Simulation summary

| Compound | System | Theory | Remark | Shift of the vacuum level by the adsorbate (relative to the adsorbate-free surface) [eV] |
|---|---|---|---|---|
| amorphous HfO2 with 6.7 F per nm² | intact adsorbed HBr, coverage 0.84 per nm² | r²SCAN on r²SCAN+rVV10 geometries | one small patch, and a learned potential made the glass; the surface is metastable, as it has a lower form; at best metastable, as a reacted form is lower; a bond of the surface opens | 0.17 |